First-principles data

r2SCAN gives CrRh6Ir [P4/mmm] an elastic stiffness C11 of 513 GPa, an elastic stiffness C12 of 110 GPa, an elastic stiffness C13 of 184 GPa, an elastic stiffness C33 of 427 GPa, an elastic stiffness C44 of 198 GPa and an elastic stiffness C66 of 118 GPa.

r2SCAN gives monoclinic Ba3In3Ga [C2/m] an elastic stiffness C11 of 39.3 GPa, an elastic stiffness C12 of 20.5 GPa, an elastic stiffness C13 of 14.4 GPa, an elastic stiffness C22 of 40.5 GPa, an elastic stiffness C23 of 16.8 GPa and an elastic stiffness C33 of 58.5 GPa.